First-principles data

Calculations on hexagonal Sn₃Pt₂PdLa₃ in P-62m with r2SCAN meta-GGA yield a quadrupole coupling size (Pd) of 17.1 MHz, a highest NQR line (Pd) of 5.13 MHz, a field gradient Vzz (Sn) of 10.2 ×10²¹ V/m² and a field gradient's asymmetry (Sn) of 0.45. Calculations on rhombohedral La₈As₃P₃N in R-3m with r²SCAN+rVV10 (remark: metallic, and in good metals electrons carry most of the heat) yield a bulk over shear modulus of 1.77, a longitudinal sound speed of 4.79 km/s, a transverse sound speed of 2.72 km/s, a mean sound speed of 3.02 km/s, a Debye temperature of 293 K and a minimum lattice thermal conductivity of 0.60 W/(m K). Calculations on tetragonal Os₂Nb₂La in I4/mmm with r2SCAN meta-GGA yield a mean Bader basin volume (La) of 21.6 Å³, a mean Bader basin volume (Nb) of 15.6 Å³ and a mean Bader basin volume (Os) of 26.4 Å³. With r2SCAN meta-GGA, we obtain for trigonal SrCmIO₆ in P-31c a quadrupole coupling size (I) of 13.9 MHz, a highest NQR line (I) of 4.17 MHz, a field gradient Vzz (O) of 13.9 ×10²¹ V/m², a field gradient's asymmetry (O) of 0.11, a quadrupole coupling size (O) of 8.59 MHz and a highest NQR line (O) of 2.57 MHz. With r²SCAN+rVV10, we obtain for tetragonal BiCe₂N in P4/nmm a plasma frequency of 1.25 eV, a rms Fermi velocity of 1.67 ×10⁵ m/s, a resistivity times mean free path of 82.0 ×10⁻¹⁶ Ω m², a lowest plasma frequency of 0.43 eV, a highest plasma frequency of 1.50 eV and a resistivity times mean free path along best axis of 58.4 ×10⁻¹⁶ Ω m². Calculations on tetragonal Pd₂GdSi₂ in I4/mmm with r2SCAN meta-GGA yield a reflectance (450 nm) of 39 %, a reflectance (550 nm) of 52 %, a reflectance (633 nm) of 57 % and a reflectance (650 nm) of 58 %. Calculations on monoclinic VCr₂Se₄ in C2/m with r2SCAN meta-GGA yield a mean spins with what they induce (Cr) of 2.86 μB and a mean spins with what they induce (V) of 2.59 μB. Calculations on orthorhombic Li₃PO₄ in Pnma with r2SCAN meta-GGA yield a nearest neighbours (P–O) of 1.54 Å and a nearest neighbours (Li–O) of 1.92 Å.